Simulation summary

Q: What does hybrid DFT (HSE06) give for P replacing one Si atom near the interface of the HfSiO₄/Si(001) stack after H addition (top interface HfSiO₄/Si(001), no. 1, 3.2 Å on the Si side) (remark: one site in one model; its depth differs with its charge; this method missed its lab check)?
A: The isotropic Si-29 hyperfine coupling of the atom with the most spin (charge state +1) is -61.3 MHz.

Task: estimate the hybrid DFT (HSE06) result for an interfacial Si vacancy (V_Si) at SiO₂/Si(001), model 3 (4.9 Å into the Si from interface 1, Si coordination 4) (remark: one site in one model; this method missed its lab check).
Answer: isotropic Si-29 hyperfine coupling of the atom with the most spin (charge state -1) -314.8 MHz

Task: estimate the hybrid DFT (HSE06) result for a regular Si atom (as a self-trapping site) near the interface of amorphous HfO2 on amorphous SiO2 (interface 1, depth 2.9 Å into a-SiO₂, 4 oxygen neighbors) (remark: one site in one model; this method missed its lab check).
Answer: isotropic Si-29 hyperfine coupling of the atom with the most spin (charge state -1) -1509.8 MHz

Q: What does hybrid DFT (HSE06) give for B on C's site with added H near the interface of SiO2 on the polar faces of 4H-SiC (3.8 Å into the 4H-SiC from interface 1, the Si face, (0001), of 4H-SiC against SiO2) (remark: one site in one model; this method missed its lab check)?
A: The isotropic Si-29 hyperfine coupling of the atom with the most spin (charge state -1) is -119.9 MHz.